PET-OMat-S (machine-learned potential) run on monoclinic ordered Sc0.75In0.25N (P21/m, #11) finished: formation energy per atom = -1.4 eV per atom
GGA-PBE run on TiWAlC (P-6m2), P-6m2 order with 0% unlike pairs (remark: doubtful: it includes the strain energy of another functional's geometry) finished: formation energy per atom = -0.4 eV per atom
r²SCAN+rVV10 run on trigonal ZrHf2Se6 (P-3m1, #164) finished: formation energy per atom = -1.6 eV per atom
LDA run on tetragonal In3Sc2YN6 (I4mm, #107) (remark: doubtful: it includes the strain energy of another functional's geometry) finished: formation energy per atom = -1.1 eV per atom
rVV10 run on trigonal SnHfSe2Te2 (P3m1, #156) finished: formation energy per atom = -0.6 eV per atom
PBE+U run on orthorhombic VTl2F5 (Cmcm, #63) finished: formation energy per atom = -2.7 eV per atom
MACE-MPA-0 (machine-learned potential) run on rhombohedral CrTiC (R3m, #160) finished: formation energy per atom = -0.4 eV per atom
r²SCAN run on tetragonal ordered AlP0.8As0.2 (I-4, #82) finished: formation energy per atom = -0.7 eV per atom
SevenNet-0 (machine-learned potential) run on Ge2InSbTe5 (P-3m1), P-3m1 order with 0% unlike pairs (remark: doubtful: it includes the strain energy of another functional's geometry) finished: formation energy per atom = -0.2 eV per atom
PBE+D3(BJ) run on monoclinic Zn3Hg2CdTe6 (Cm, #8) (remark: doubtful: it includes the strain energy of another functional's geometry) finished: formation energy per atom = -0.3 eV per atom
revPBE run on tetragonal ordered Ge0.5Sn0.5TiO3 (P4/mmm, #123) (remark: doubtful: it includes the strain energy of another functional's geometry) finished: formation energy per atom = -2.0 eV per atom
PET-OMat-S (machine-learned potential) run on SnGe3Se4 (P-1) (remark: doubtful: it includes the strain energy of another functional's geometry) finished: formation energy per atom = -0.3 eV per atom
r²SCAN run on Co2NiGe (Fm-3m) (remark: doubtful) finished: formation energy per atom = -0.1 eV per atom
LAK run on L12 Cu3Pd finished: formation energy per atom = -0.1 eV per atom
LDA run on AlB3P4 (Imm2) finished: formation energy per atom = 0.2 eV per atom
PET-OMat-S (machine-learned potential) run on trigonal Pb3GeSn2 (P3m1, #156) finished: formation energy per atom = 0.2 eV per atom
r²SCAN run on cubic As2Os2O7 (Fd-3m, #227) finished: formation energy per atom = -0.9 eV per atom
LDA run on orthorhombic ZnSn3O4 (Cmmm, #65) (remark: doubtful: it includes the strain energy of another functional's geometry) finished: formation energy per atom = -1.1 eV per atom
rVV10 run on trigonal Ga2NP (P-3m1, #164) finished: formation energy per atom = 0.3 eV per atom
GGA-PBE run on trigonal GaSc5N6 (P-3m1, #164) (remark: doubtful: it includes the strain energy of another functional's geometry) finished: formation energy per atom = -1.6 eV per atom
PBE+D3(BJ) run on willemite-II Si3N4 (remark: doubtful: it includes the strain energy of another functional's geometry) finished: formation energy per atom = -1.2 eV per atom; vs expt.: Si3N4 (β, P63): formation enthalpy = -852 kJ/mol, or -1.261 eV/atom
GGA-PBEsol run on orthorhombic Al5InP2As4 (Pmm2, #25) finished: formation energy per atom = -0.4 eV per atom
optB88-vdW run on cubic ZrRb4Se4 (P-43m, #215) (remark: doubtful: it includes the strain energy of another functional's geometry) finished: formation energy per atom = -1.3 eV per atom
PET-MAD-S 1.6 (machine-learned potential) run on rhombohedral ordered Hf0.6Zr0.4N (R-3m, #166) finished: formation energy per atom = -1.9 eV per atom
r²SCAN+rVV10 run on monoclinic Hf2CN (C2/m, #12), atomic ordering with C2/m symmetry (remark: doubtful: it includes the strain energy of another functional's geometry) finished: formation energy per atom = -1.7 eV per atom
rev-vdW-DF2 run on trigonal Ge2As2O5 (P-3m1, #164) finished: formation energy per atom = -0.8 eV per atom
PET-OMAD-S (machine-learned potential) run on trigonal Al2GaP2As (P3m1, #156) finished: formation energy per atom = -0.5 eV per atom
LDA run on SnH4 (Cmcm) finished: formation energy per atom = 0.1 eV per atom
PET-OMat-S (machine-learned potential) run on Pb2Hg2S3Se (P3m1) finished: formation energy per atom = -0.3 eV per atom
GGA-PBE run on rhombohedral Sn3TeSe3S2 (R3, #146) (remark: doubtful: it includes the strain energy of another functional's geometry) finished: formation energy per atom = -0.3 eV per atom
PET-MAD-S 1.6 (machine-learned potential) run on Ca2SnGeF8 (P4mm) (remark: doubtful: it includes the strain energy of another functional's geometry) finished: formation energy per atom = -3.2 eV per atom
optB88-vdW run on TiSiO4 (F-43m) finished: formation energy per atom = -3.0 eV per atom